Calculated properties

Calculations on PdAu2Zn (I-4m2, no. 119) with PBEsol yield a lowest optical-branch frequency at the BZ center (negative for an imaginary mode) of 101.3 cm-1, a phonon contribution to the basal-plane electrical resistivity at 300 K of 6.373 μΩ·cm, a c-axis ρ_e-ph at 300 K of 3.017 μΩ·cm, a λ of 0.194 and an average distance an electron travels between collisions at 300 K of 24.27 nm.
Calculations on Mg2Al2S2Se3 (P-3m1) (-3% uniaxial strain along [1-100]) with r2SCAN+D3(BJ) yield a lowest optical-branch frequency at the BZ center (negative for an imaginary mode) of 38.20 cm-1.
Calculations on Mg2Hg2ZnS5 (R3m, no. 160) with PET-OMat-S (machine-learned potential) yield a lowest optical-branch frequency at the BZ center (negative for an imaginary mode) of 22.46 cm-1, an average lattice thermal conductivity at 300 K of 2.800 W/m-K, a phonon thermal conductivity κ_ph in the plane normal to c at 300 K of 3.542 W/m-K, a phonon thermal conductivity along the c-axis at 300 K of 1.315 W/m-K and an orientation-averaged phonon thermal conductivity at 300 K for isotopically pure material of 2.850 W/m-K.
With PBEsol, we obtain for MgIr3 (Imm2, no. 44) a lowest optical-branch frequency at the BZ center (negative for an imaginary mode) of 121.8 cm-1.
With PBEsol, we obtain for ZrVGa (P4/nmm, no. 129) a lowest optical-branch frequency at the BZ center (negative for an imaginary mode) of 112.5 cm-1.
With HSE06+D3(BJ), we obtain for Ca2CdIBr5 (Cm, no. 8) (uniaxial strain ∥ [010]: +2.4%, transverse dimensions constant) a lowest optical-branch frequency at the BZ center (negative for an imaginary mode) of 30.46 cm-1.
Calculations on Ca2MgTe3 (P-3m1, no. 164) with r²SCAN yield a lowest optical-branch frequency at the BZ center (negative for an imaginary mode) of 64.87 cm-1, an average lattice thermal conductivity at 300 K of 3.135 W/m-K, a phonon thermal conductivity κ_ph in the plane normal to c at 300 K of 2.842 W/m-K, a phonon thermal conductivity along the c-axis at 300 K of 3.722 W/m-K and an orientation-averaged phonon thermal conductivity at 300 K for isotopically pure material of 3.190 W/m-K.
With HSEsol, we obtain for CuBC4N4 (P-43m) a lowest optical-branch frequency at the BZ center (negative for an imaginary mode) of 87.47 cm-1.
Calculations on Ge5Si2C (P3m1, no. 156) with SevenNet-0 (machine-learned potential) yield a lowest optical-branch frequency at the BZ center (negative for an imaginary mode) of 49.09 cm-1.
With PBEsol, we obtain for Cu2ZnHfS4 (I-42m, no. 121) (+1.6% equibiaxial strain in (001)) a lowest optical-branch frequency at the BZ center (negative for an imaginary mode) of 60.68 cm-1.
With Stillinger-Weber (force field), we obtain for Cd3Zn2STe4 (Cm, no. 8) (-3.6% (010) biaxial strain, out-of-plane dimension fixed) a lowest optical-branch frequency at the BZ center (negative for an imaginary mode) of 57.65 cm-1.
With Stillinger-Weber (force field), we obtain for HgZn2Se3 (C2, no. 5) a lowest optical-branch frequency at the BZ center (negative for an imaginary mode) of 42.09 cm-1.
With HSE06, we obtain for MgZnAl (P-62m, no. 189) a lowest optical-branch frequency at the BZ center (negative for an imaginary mode) of 109.8 cm-1.
With LDA, we obtain for CuAu-type NbIr a lowest optical-branch frequency at the BZ center (negative for an imaginary mode) of 153.5 cm-1.
Calculations on CaIn2Te4 (Cccm) with r²SCAN yield a lowest optical-branch frequency at the BZ center (negative for an imaginary mode) of 22.73 cm-1, an average lattice thermal conductivity at 300 K of 0.590 W/m-K and an orientation-averaged phonon thermal conductivity at 300 K for isotopically pure material of 0.592 W/m-K.
With SevenNet-0 (machine-learned potential), we obtain for In2Al3As3P2 (Imm2, no. 44) a lowest optical-branch frequency at the BZ center (negative for an imaginary mode) of 54.45 cm-1.
With PBEsol, we obtain for MgSeO4 (Cmcm, no. 63) a lowest optical-branch frequency at the BZ center (negative for an imaginary mode) of 113.5 cm-1, an average lattice thermal conductivity at 300 K of 7.269 W/m-K and an orientation-averaged phonon thermal conductivity at 300 K for isotopically pure material of 7.357 W/m-K.
Calculations on TlCu3S2 (P-3m1, no. 164) with PET-OMAD-S (machine-learned potential) yield a lowest optical-branch frequency at the BZ center (negative for an imaginary mode) of 37.35 cm-1.
Calculations on BiNO2F6 (Cmmm, no. 65) (at 6 GPa) with SevenNet-l3i5+D3(BJ) (machine-learned potential) yield a lowest optical-branch frequency at the BZ center (negative for an imaginary mode) of -55.14 cm-1.
With PBEsol, we obtain for Sb2O5 (C2/c, no. 15) a lowest optical-branch frequency at the BZ center (negative for an imaginary mode) of 109.8 cm-1.
With SevenNet-0 (machine-learned potential), we obtain for CdZn4S4Se (I-4m2, no. 119) a lowest optical-branch frequency at the BZ center (negative for an imaginary mode) of 52.66 cm-1.
Calculations on TiW4 (R-3m) with PBEsol yield a lowest optical-branch frequency at the BZ center (negative for an imaginary mode) of 158.3 cm-1.
With PET-OMat-S (machine-learned potential), we obtain for SrPtCuZn (R3m) a lowest optical-branch frequency at the BZ center (negative for an imaginary mode) of 66.39 cm-1.
Calculations on InGa4P2As3 (R3m, no. 160) (at 4 GPa) with r²SCAN yield a lowest optical-branch frequency at the BZ center (negative for an imaginary mode) of 42.00 cm-1.